## fluorinated silicate glass (SiOF) containing 7 at.% F (Si36F8O68 cell), reaction Si-F + H2 → Si-H + HF of one molecule with one Si-F bond, single representative site, d(Si–F) = 1.59 Å, attacked Si coordination: 1 F + 3 O, leaving F coordination: 1 Si
r2SCAN+rVV10 results
remark: this method missed its lab check on reaction energies; the glass is a bond-switching model
free energy of reaction (each gas at 1 bar, with the by-product removed to the gas, 25 °C): 1.54 eV
free energy of reaction (each gas at 1 bar, with the by-product removed to the gas, 400 °C): 1.46 eV
free energy of reaction (each gas at 1 bar, with the by-product removed to the gas, 900 °C): 1.38 eV

## Si28B6P4O75 glass (a borophosphosilicate with Si, B and P in the atomic proportions 14:3:2), reaction B-O + HCl → B-Cl + H-O of one molecule with one B-O bond, for one 1.38 Å bond taken as typical, with O (linking 1 B and 1 P at 142°) displaced from the attacked B (3-fold coordinated by O)
r2SCAN+rVV10 results
remark: this method missed its lab check on reaction energies; the glass is a bond-switching model
free energy of reaction (each gas at 1 bar, 25 °C): 1.09 eV
free energy of reaction (each gas at 1 bar, 400 °C): 1.68 eV
free energy of reaction (each gas at 1 bar, 900 °C): 2.42 eV

## OSG (SiCOH) with two methyl groups per three Si atoms (modeled as Si27C18O45H54), reaction Si-O + HCl → Si-Cl + H-O of one molecule with one Si-O bond, scission of a representative 1.62 Å bond, with 3 O and 1 C around the attacked silicon and 2 Si subtending 150° at the leaving oxygen
r2SCAN+rVV10 results
remark: this method missed its lab check on reaction energies; the glass is a bond-switching model
free energy of reaction (each gas at 1 bar, 25 °C): 1.05 eV
free energy of reaction (each gas at 1 bar, 400 °C): 1.61 eV
free energy of reaction (each gas at 1 bar, 900 °C): 2.32 eV

## Si40C44H60 model of a-SiC:H at 42 at% H, reaction Si-Si + H2 → Si-H + H-Si of one molecule with one Si-Si bond, at one 2.49 Å bond picked for a low product, with the attacked Si bonded to 3 C and 1 Si, and the leaving Si to 1 H, 2 C and 1 Si at angles of 96°, 107° and 119° to the bond
r2SCAN+rVV10 results
remark: this method missed its lab check on reaction energies; the glass is a bond-switching model
free energy of reaction (each gas at 1 bar, 25 °C): -0.31 eV
free energy of reaction (each gas at 1 bar, 400 °C): 0.19 eV
free energy of reaction (each gas at 1 bar, 900 °C): 0.87 eV

## hydrogenated amorphous silicon carbon nitride (SiCN:H) with 39 at.% H (model composition Si36N22C28H54), reaction Si-C + HBr → Si-Br + H-C of one molecule with one Si-C bond, at one 1.89 Å bond picked for a low transition state, with the attacked Si bonded to 1 H, 2 N and 1 C, and the leaving C to 1 H and 3 Si at angles of 99°, 112° and 124° to the bond
r2SCAN+rVV10 results
remark: this method missed its lab check on reaction energies; the glass is a bond-switching model
free energy of reaction (each gas at 1 bar, 25 °C): -0.16 eV
free energy of reaction (each gas at 1 bar, 400 °C): 0.43 eV
free energy of reaction (each gas at 1 bar, 900 °C): 1.20 eV

## H-containing amorphous SiOCN (11 at.% H, simulated as Si40O40N18C10H14), reaction Si-C + HF → Si-F + H-C of one molecule with one Si-C bond, local environment of one typical 1.88 Å bond: 2 O, 1 N and 1 C around the attacked Si, 2 H and 2 Si around the departing C, with angles of 106°, 106° and 129° to the bond at the latter
r2SCAN+rVV10 results
remark: this method missed its lab check on reaction energies; the glass is a bond-switching model
free energy of reaction (each gas at 1 bar, 25 °C): 0.11 eV
free energy of reaction (each gas at 1 bar, 400 °C): 0.70 eV
free energy of reaction (each gas at 1 bar, 900 °C): 1.47 eV

## Si2N2O (amorphous), reaction Si-O + NH3 → Si-NH2 + H-O of one molecule with one Si-O bond, scission of a representative 1.61 Å bond, with 1 O and 3 N around the attacked silicon and 2 Si subtending 163° at the leaving oxygen
r2SCAN+rVV10 results
remark: this method missed its lab check on reaction energies; a learned potential made the glass; other bonds change too
free energy of reaction (each gas at 1 bar, 25 °C): 1.66 eV
free energy of reaction (each gas at 1 bar, 400 °C): 2.33 eV
free energy of reaction (each gas at 1 bar, 900 °C): 3.19 eV

## hydrogenated amorphous silicon carbon nitride (SiCN:H) with 21 at.% H (model composition Si46N32C26H28), reaction Si-N + H2O → Si-OH + H-N of one molecule with one Si-N bond, one reaction site chosen for its low-lying saddle point, scissile bond 1.84 Å, target Si with a first shell of 1 N and 3 C, leaving N shared by 3 Si at 84° and 132° to the scissile bond
r2SCAN+rVV10 results
remark: this method missed its lab check on reaction energies; the glass is a bond-switching model; this glass's gap and easiest reactions may be those of defects
free energy of reaction (each gas at 1 bar, 25 °C): -1.14 eV
free energy of reaction (each gas at 1 bar, 400 °C): -0.49 eV
free energy of reaction (each gas at 1 bar, 900 °C): 0.34 eV

## amorphous SiO2 with one OH group to six Si (modelled as Si36O75H6), reaction Si-OH + HCl → Si-Cl + H2O of one molecule with one Si-OH bond, at one 1.61 Å bond picked for a low transition state, with the attacked Si bonded to 4 O, and the leaving O to 1 H and 1 Si at an angle of 125° to the bond
r2SCAN+rVV10 results
remark: this method missed its lab check on reaction energies; the glass is a bond-switching model
free energy of reaction (each gas at 1 bar, with the by-product removed to the gas, 25 °C): 0.43 eV
free energy of reaction (each gas at 1 bar, with the by-product removed to the gas, 400 °C): 0.40 eV
free energy of reaction (each gas at 1 bar, with the by-product removed to the gas, 900 °C): 0.39 eV

## amorphous carbon-doped silicon oxide (SiCOH) with a methyl/Si molar ratio of one third (represented by Si30C10O55H30), reaction Si-CH3 + H2 → Si-H + CH4 of one molecule with one Si-CH3 bond, a single 1.84 Å bond, picked for its low TS energy, between the attacked Si (bound to 3 O, 1 C) and the leaving C (bound to 3 H, 1 Si, angles to the bond 109°, 110°, 115°)
r2SCAN+rVV10 results
remark: this method missed its lab check on reaction energies; the glass is a bond-switching model
free energy of reaction (each gas at 1 bar, with the by-product removed to the gas, 25 °C): -0.05 eV
free energy of reaction (each gas at 1 bar, with the by-product removed to the gas, 400 °C): -0.11 eV
free energy of reaction (each gas at 1 bar, with the by-product removed to the gas, 900 °C): -0.13 eV